Computed values

Crystal  Theory  Remark  Thermochemical reaction threshold ΔE(0 K) [eV]
gas-phase dissociative ionization e⁻ + V(NMe2)4 → V(NMe2)3⁺ + NMe2 + 2 e⁻  ωB97M-V//ωB97X-D3(BJ)  not checked against measurements  8.94
the gas-phase dissociative ionization e⁻ + NbCl4(NHMe) → NbCl3(NHMe) + Cl⁺ + 2 e⁻  ωB97M-V//ωB97X-D3(BJ)  not checked against measurements  15.90